First-principles data

gas-phase protolysis Ru(EtCp)(dmpd) + HCOOH → Ru(HCOO)(dmpd) + EtCpH, EtCpH: 1-ethylcyclopentadiene, dmpd: 2,4-dimethylpentadienyl / ωB97M-V//ωB97X-D3(BJ) / Eckart transmission coefficient for the highest-energy transition state at 100 °C: 1 / Eckart transmission coefficient for the highest-energy transition state at 200 °C: 1 / Eckart transmission coefficient for the highest-energy transition state at 300 °C: 1 / Eckart transmission coefficient for the highest-energy transition state at 400 °C: 1
ordered Hf<sub>0.5</sub>Zr<sub>0.5</sub>O<sub>2</sub> (space group #7), nearest-neighbor N<sub>O</sub>–Sc<sub>Hf</sub> pair, polar orthorhombic phase, Hf and Zr in alternate (001) planes, charge +3, spin 1/2, on the O site with 2 Hf and 1 Zr at a mean 2.11 Å, about C1 symmetry, nucleus: N with 2 O at 1.34 to 1.35 Å, 1 Sc at 2.29 Å and 1 Hf at 2.30 Å, part of the defect and with the most spin / DD-PBE0 on HSE06 geometries / isotropic part of the nitrogen-14 hyperfine tensor: 29.9 MHz / axial part b of the ¹⁴N hyperfine interaction (A∥ = a<sub>iso</sub> + 2b): 34.5 MHz / C<sub>Q</sub>(¹⁴N): 4.62 MHz / site spin magnetisation (Voronoi-cell integration): 0.562 electrons
amorphous Si<sub>4</sub>O<sub>5</sub>N<sub>2</sub> with one added W atom, charge +3, Fermi level at mid-gap, mean over cells' lowest sites / DD-PBE0 on r²SCAN geometries (remark: not checked against measurements; a learned potential made the glass) / solution energy (atomic W reference): 0.16 eV
a free-standing (-201) film of 6 cation layers cut from θ (C2/m) Al2O3, indexed on a 11.8 × 2.9 × 5.6 Å cell, 2×1 cell, with 2 HF taken up on each face per 41 Å² cell / r²SCAN+rVV10 (remark: not checked against measurements; sensitive to the arrangement of H) / absolute electrostatic potential energy difference between the vacuum regions on either side of the slab: 0.00 eV / change in ionization potential relative to the bare film (from the bulk VBM, averaged over both surfaces): -1.75 eV
bare (101) surface of anatase TiO<sub>2</sub>, N atom (bonded to N, and to Ti of the surface) of intact adsorbed N2O, coverage 0.86 per nm² / r²SCAN+rVV10 / r(N-N): 1.13 Å / N(adsorbate)-Ti(surface) bond distance: 2.50 Å / vertical distance above the highest heavy atom of the adsorbate-free surface: 1.4 Å
ordered Ga<sub>0.125</sub>Al<sub>0.875</sub>N (space group #8), Au<sub>Al</sub>, an ordered alloy, on the 2a site with 4 N neighbours at a mean 1.90 Å / HSE06 hybrid DFT / d<sub>NN</sub>(Au–N) at q = -2: 2.21 Å / off-centre displacement of the Au atom at charge -2: 0.21 Å
TiN (space group #225), vacancy-assisted Cd migration, on Ti's site, paired with a vacancy of Ti / r2SCAN meta-GGA (remark: not checked against measurements; activation energies built on it missed their lab check) / migration barrier in all three dimensions: 3.55 eV / E<sub>saddle</sub>,max (solute hops) − E<sub>min</sub> (solute–vacancy pair): 1.28 eV
short-circuited Mo(110)/Pca2_1-ZrO<sub>2</sub>(001)/Mo(110) heterostructure, 8 cation planes thick, bcc Mo strained to fit the film, abrupt single-domain model, polarization counted from cubic fluorite, with 1/2 O removed for each outermost cation at its top interface, polarized away from the top interface / RPBE on r²SCAN+rVV10 geometries (remark: not checked against measurements) / electric field across the film thickness (negative when opposing the polarisation): 0.4 MV/cm
MgO, nearest-neighbor B<sub>Mg</sub>–V<sub>Mg</sub> pair, charge 0, spin 1/2, about Cs symmetry, nucleus: Mg with 6 O at 2.00 to 2.23 Å, 2.23 Å from the atom with the most spin / HSE06 hybrid DFT (remark: HSE06, which gave the structure, may spread the hole too far) / ²⁵Mg nuclear quadrupole coupling constant: 6.02 MHz / η: 0.07 / site spin magnetisation (Voronoi-cell integration): 0.007 electrons / s-orbital spin population in the atom's PAW sphere: -0.002 electrons / site-projected net spin of p character (PAW sphere): 0.001 electrons / atomic d spin population ρ<sub>d</sub> (PAW sphere): 0.003 electrons
fluorinated monoclinic HfO2(001), with 7.6 bridging F per nm², N atom (bonded to N) of intact adsorbed N2O, coverage 0.95 per nm² / r²SCAN on r²SCAN+rVV10 geometries (remark: one of several forms of this termination; the surface is metastable, as it has a lower form; less sure, as electrons probably drifted into a level that the hole pulls down) / Bader charge on N in the core-hole state, including the charge of the hole: -0.14 e / Bader electron gain ΔN of the adsorbate in response to core ionization (overestimates the transferred charge): 0.24
bixbyite (Ia-3) Y<sub>2</sub>O<sub>3</sub> with a hydroxylated (111) face carrying bridging OH at an areal density of 3.1 nm⁻², C atom (in C2H6Al; bonded to 3 H and Al; C-Al 1.99 Å) of the adsorbed product of the step O-H* + AlMe3 → O-AlMe2* + CH4, coverage 0.52 per nm² / r²SCAN ΔSCF on r²SCAN+rVV10 geometries (remark: its lab check passed, but had no case like this; the product may have lower forms) / C 1s core ionization energy (relative to the vacuum level of the surface with no adsorbate, calibrated using one experimental peak): 287.49 eV
reactant complex of the gas-phase protolysis Ta((CH3)3CN)(N(CH3)2)3 + (CH3)3CNH2 → Ta((CH3)3CNH)((CH3)3CN)(N(CH3)2)2 + HN(CH3)2, singlet / PW6B95-D3(BJ)//ωB97X-D3(BJ) (remark: not checked against measurements) / H − H(separated reactants) at 298 K: -36.7 kJ mol⁻¹
gaseous Os2(C5Me5)2H4 in the saturated vapor over solid Os2(C5Me5)2H4, molecular crystal, space group P2/c, 2 formula units per primitive cell / rev-vdW-DF2 (remark: this method missed its lab check on differences between like compounds; melting and decomposition are ignored; this method overstates metal-organics' vapor pressures, on average over tenfold; a very soft mode may overstate the entropy and pressure; this functional's sublimation energies depend on the pseudopotentials) / mole fraction in the saturated vapor at a total pressure of 1 Torr: 1
GaAs (space group #216), substitutional Ti on the Ga site at the Ga-core 90° Shockley partial, Burgers vector 1/6⟨112⟩, line along ⟨110⟩, glide plane (111), core structure: glide set, with the double-period reconstruction, one defect per 16.0 Å of line / HSE06 on r²SCAN geometries (remark: the same calculation in r2SCAN missed its lab check in Si) / binding energy to the dislocation (positive = attractive) at a Fermi level 0.45 eV above the VBM: 0.48 eV / binding energy to the dislocation (positive = attractive) at a Fermi level 1.19 eV above the VBM: 0.46 eV
amorphous In-Ga-Zn-O (In:Ga:Zn = 4:1:1), O atom (of a hydroxyl; neighbours In at 2.25 Å (which has 6 O), In at 2.36 Å (6 O), In at 2.37 Å (4 O); H at 0.999 Å; 1.0 Å from the defect) at interstitial H (charge -1; as a hydroxyl; nearest metals In at 2.6 Å, In at 2.6 Å, In at 2.7 Å, Ga at 3.1 Å and In at 3.1 Å) / LAK on r²SCAN geometries (remark: such values missed their lab check; a learned potential made the glass; metals trap two of the electrons, and in HSE06 such forms are almost never as stable as charge +1; includes a lasting rearrangement of the glass) / ¹⁷O quadrupolar coupling constant C_Q: -4.32 MHz / quadrupole asymmetry parameter η: 0.68
amorphous In-Ga-Zn-O (In:Ga:Zn = 2:3:1), O atom (bonded to 2 In and 2 Ga; 3.38 Å from the defect) at an O vacancy holding one H (charge -1; as H on metal; the missing O was bonded to 1 In, 1 Ga and 2 Zn; nearest metals Zn at 1.8 Å, Zn at 1.9 Å, Ga at 2.1 Å, In at 2.4 Å and In at 3.4 Å) / HSE06 on r²SCAN geometries (remark: such values missed their lab check; a learned potential made the glass; metals trap two of the electrons, and in HSE06 such forms are almost never as stable as charge +1; the sign means little, as η is near 1) / ¹⁷O quadrupolar coupling constant C_Q: 2.31 MHz
low-density amorphous InGaZnO<sub>4</sub> (mass density 4.75 g/cm³) containing an H_i defect, charge +1, as a hydroxyl whose O is bonded to Ga at 2.05 Å, Zn at 2.15 Å, In at 2.33 Å, with the next O 2.32 Å from H / r2SCAN meta-GGA (remark: a learned potential made the glass; this method's wavenumbers just missed their lab check) / O-H stretching mode frequency (harmonic): 3658 cm^-1 / O–H bond length: 0.972 Å / net atomic charge of H from Bader analysis: 0.59 e
dried amorphous SiO2, with strained, exposed Si and 1.4 free OH per nm², C atom (in C4H13N2Si; bonded to 3 H and N; one of 4 alike) of reacted SiH(NMe2)3 (split into C4H13N2Si (on O) and C2H6N (on Si)), coverage 0.69 per nm² / r²SCAN ΔSCF on r²SCAN+rVV10 geometries (remark: not checked against measurements; one small patch, and a learned potential made the glass; the surface is metastable, as it has a lower form; other products may be lower) / C 1s CLS (ref.: C bonded to 3 H and N in SiH(NMe2)3 gas): 0.19 eV
ScAl7N8 (space group Cm), Bi on Sc's site, an ordered alloy, with the pure elements as reservoirs / rev-vdW-DF2 with HSE06 band edges (remark: not checked against measurements) / midgap formation energy: 7.22 eV / most stable charge state with the Fermi level at midgap: 1 e
transition state of the gas-phase abstraction W((CH3)3CN)2(N(CH3)2)2 + CH3 → W((CH3)3CN)2(CH3NCH2)(N(CH3)2) + CH4, doublet path / ωB97X-D3(BJ) / C···H separation in the bond undergoing cleavage: 1.27 Å / order of the breaking carbon-hydrogen bond from Mayer analysis: 0.61 / distance between the C and H atoms of the bond being made: 1.46 Å / C–H Mayer bond order (forming bond): 0.43
BSG oxide with a 4:15 B-to-Si atomic ratio (simulation cell Si<sub>30</sub>B<sub>8</sub>O<sub>72</sub>), reaction Si-O + NH3 → Si-NH2 + H-O of one molecule with one Si-O bond, at one 1.61 Å bond picked as typical, with the attacked Si bonded to 4 O, and the leaving O to 2 Si at an angle of 144° to the bond / r²SCAN+rVV10 (remark: this method missed its lab check on reaction energies; the glass is a bond-switching model) / change in Gibbs free energy on reaction at 1 bar per gaseous species and 25 °C: 1.28 eV / change in Gibbs free energy on reaction at 1 bar per gaseous species and 400 °C: 1.86 eV / change in Gibbs free energy on reaction at 1 bar per gaseous species and 900 °C: 2.58 eV
β-ZrF4(100) with one added ZrF4 unit, ligand transfer F* + HI → I* + HF, which hands I to the added Zr atom (originally bonded to 6 F), 1.54 nm² cell / r²SCAN+rVV10 (remark: not checked against measurements) / adsorption energy of the unreacted molecule (negative = exothermic): -0.35 eV / ΔE<sub>rxn</sub> (separated reactants → separated products): 0.40 eV / ΔE<sub>rxn</sub> (separated reactants → adsorbed products, before desorption): -0.20 eV / desorption energy (E<sub>des</sub>) of the gas-phase product: 0.60 eV
Pd_5/RuAl(110) (clean surface), lowest form found, unreacted with the surface / RPBE (remark: the same calculation in r2SCAN+rVV10 missed its lab check; this method wrongly makes the bulk metal magnetic) / E<sub>form</sub> per atom (vs. bulk metal): -0.25 eV
reaction Al(CH3CH(CH2)CH3)2(hfac)* → Al(CH3CH(CH2)CH3)(hfac)* + CH3CH(CH2)CH3* on Al/Cu-terminated θ-CuAl2(101), hfac: hexafluoroacetylacetonate / harmonic transition-state theory on r²SCAN+rVV10//rev-vdW-DF2 (remark: the same calculation in rev-vdW-DF2 missed its lab check on barriers; the barrier may be far too high, as the top wasn't joined to the reactant; no saddle, as the path falls straight to the products; further bonds break past the saddle) / 300 °C reverse rate constant per site at unit coverages, log10(k/s⁻¹): 4.0 / common logarithm of the reaction probability per molecule striking the surface from the gas at 300 °C: 0.0